DFT results

crystal & space group & method & shear modulus [GPa] & Young's modulus [GPa] \\
\hline
trigonal Li$_{2}$BaMnV$_{2}$O$_{8}$ & P$\bar{3}$ & r2SCAN+U & 44 & 112 \\
orthorhombic Ba$_{3}$PdBi$_{2}$ & Pnma & r2SCAN+rVV10 & 17 & 42 \\
TlAsSe2 & P21/c & r2SCAN & 7 & 17 \\
CdSb2 & P-3m1 & r2SCAN+rVV10 & 21 & 55 \\
tetragonal LaCoSb$_{2}$ & P4/nmm & r2SCAN & 37 & 94 \\
Zn3BeS4 & I-42m & r2SCAN & 42 & 108 \\
tetragonal Mg$_{2}$ZrCu & P4/nmm & r2SCAN & 42 & 101 \\
Co16SnSi15 & Fm-3m & r2SCAN & 64 & 174 \\
rhombohedral Sr$_{14}$Sn$_{3}$As$_{12}$ & R3 & r2SCAN+rVV10 & 27 & 66 \\
Ag1 Cd1 F6 & P$\bar{1}$, no. 2 & r2SCAN+rVV10 & 15 & 41 \\
YFe4Al8 & I4/mmm & r2SCAN & 89 & 213 \\
hexagonal ScZrN$_{2}$ & P6$_{3}$/mmc & r2SCAN & 158 & 387 \\
monoclinic Ba$_{7}$CuRu$_{16}$O$_{48}$ & Cm & r2SCAN+U & 35 & 91 \\
tetragonal CoSi$_{4}$ & I4/mmm & r2SCAN & 100 & 247 \\
tetragonal Ag$_{2}$HgSiTe$_{4}$ & I$\bar{4}$2m & r2SCAN+rVV10 & 14 & 38 \\
rhombohedral ScAl$_{2}$CON & R$\bar{3}$m & r2SCAN & 135 & 327 \\